{"formula": "a shorted capacitor of tetragonal (P4mm) PbTiO3 (001) on SrO-ended SrRuO3(001) and under Ag(001)", "case": "17 cation planes thick, ending in TiO2, cubic perovskite SrRuO3 and fcc Ag strained to fit the film, abrupt single-domain model, polarized away from the top interface, planes counted from the interface that the polarization points away from", "xc": "r2SCAN+rVV10", "remark": "not checked against measurements; the top electrode is strained by up to 5.0%", "out-of-plane polar off-centering of cations relative to anions in cation plane 1 [Å]": 0.30, "out-of-plane polar off-centering of cations relative to anions in cation plane 2 [Å]": 0.26, "out-of-plane polar off-centering of cations relative to anions in cation plane 3 [Å]": 0.26, "out-of-plane polar off-centering of cations relative to anions in cation plane 4 [Å]": 0.31, "out-of-plane polar off-centering of cations relative to anions in cation plane 5 [Å]": 0.25, "out-of-plane polar off-centering of cations relative to anions in cation plane 6 [Å]": 0.31}
{"formula": "metal-ferroelectric-metal stack of (001)-oriented P4mm PbTiO3 and Cu(001) electrodes at zero bias", "case": "film 16 cation planes thick, bottom/top terminal layers TiO2/PbO, fcc Cu electrodes adopting the film's in-plane lattice parameter, abrupt, single-domain, polarization directed toward the upper interface, layer count begins at the interface the polarization points away from", "xc": "r2SCAN+rVV10", "remark": "not checked against measurements; the electrode is strained by up to 8.7%", "out-of-plane polar off-centering of cations relative to anions in cation plane 1 [Å]": 0.33, "out-of-plane polar off-centering of cations relative to anions in cation plane 2 [Å]": 0.37, "out-of-plane polar off-centering of cations relative to anions in cation plane 3 [Å]": 0.31, "out-of-plane polar off-centering of cations relative to anions in cation plane 4 [Å]": 0.41, "out-of-plane polar off-centering of cations relative to anions in cation plane 5 [Å]": 0.31, "out-of-plane polar off-centering of cations relative to anions in cation plane 6 [Å]": 0.41}
{"formula": "a shorted capacitor of wurtzite Al0.67Sc0.33N (0001) on Pt(111) and under W-ended WN(0001)", "case": "8 cation planes thick, ordered alloy with zigzag chains of the rarer cation, fcc Pt and NiAs-type WN strained to fit the film, abrupt single-domain model, polarized toward the top interface, planes counted from the interface that the polarization points away from", "xc": "r2SCAN+rVV10", "remark": "not checked against measurements", "out-of-plane polar off-centering of cations relative to anions in cation plane 1 [Å]": 0.42, "out-of-plane polar off-centering of cations relative to anions in cation plane 2 [Å]": 0.50, "out-of-plane polar off-centering of cations relative to anions in cation plane 3 [Å]": 0.49, "out-of-plane polar off-centering of cations relative to anions in cation plane 4 [Å]": 0.49, "out-of-plane polar off-centering of cations relative to anions in cation plane 5 [Å]": 0.49, "out-of-plane polar off-centering of cations relative to anions in cation plane 6 [Å]": 0.49}
{"formula": "metal-ferroelectric-metal stack of (001)-oriented P4mm PbTiO3 and Pt(001) electrodes at zero bias", "case": "17 cation planes, TiO2 termination, platinum (fcc) strained to fit the film, abrupt single-domain model, aluminum replacing every outermost cation at the top interface, P directed toward the top, counting planes from the interface P points away from", "xc": "r2SCAN+rVV10", "remark": "not checked against measurements", "out-of-plane polar off-centering of cations relative to anions in cation plane 1 [Å]": 0.24, "out-of-plane polar off-centering of cations relative to anions in cation plane 2 [Å]": 0.36, "out-of-plane polar off-centering of cations relative to anions in cation plane 3 [Å]": 0.29, "out-of-plane polar off-centering of cations relative to anions in cation plane 4 [Å]": 0.38, "out-of-plane polar off-centering of cations relative to anions in cation plane 5 [Å]": 0.29, "out-of-plane polar off-centering of cations relative to anions in cation plane 6 [Å]": 0.38}
{"formula": "wurtzite Al0.67Sc0.33N(0001) capacitor with short-circuited Mo(110) electrodes", "case": "8 cation planes thick, ordered alloy with zigzag chains of the rarer cation, bcc Mo strained to fit the film, abrupt single-domain model, with Nb in place of the metal of the electrode's first plane at its top interface, polarized toward the top interface, planes counted from the interface that the polarization points away from", "xc": "r2SCAN+rVV10", "remark": "not checked against measurements", "out-of-plane polar off-centering of cations relative to anions in cation plane 1 [Å]": 0.54, "out-of-plane polar off-centering of cations relative to anions in cation plane 2 [Å]": 0.51, "out-of-plane polar off-centering of cations relative to anions in cation plane 3 [Å]": 0.51, "out-of-plane polar off-centering of cations relative to anions in cation plane 4 [Å]": 0.52, "out-of-plane polar off-centering of cations relative to anions in cation plane 5 [Å]": 0.52, "out-of-plane polar off-centering of cations relative to anions in cation plane 6 [Å]": 0.51}
{"formula": "a shorted capacitor of wurtzite ZnO (0001) between CoAl(110) electrodes", "case": "8 cation planes thick, CsCl-type CoAl strained to fit the film, single domain, planes counted from the interface that the polarization points away from", "xc": "r2SCAN+rVV10", "remark": "not checked against measurements; an interface reacted", "out-of-plane polar off-centering of cations relative to anions in cation plane 1 [Å]": 0.80, "out-of-plane polar off-centering of cations relative to anions in cation plane 2 [Å]": 0.66, "out-of-plane polar off-centering of cations relative to anions in cation plane 3 [Å]": 0.66, "out-of-plane polar off-centering of cations relative to anions in cation plane 4 [Å]": 0.65, "out-of-plane polar off-centering of cations relative to anions in cation plane 5 [Å]": 0.65, "out-of-plane polar off-centering of cations relative to anions in cation plane 6 [Å]": 0.65}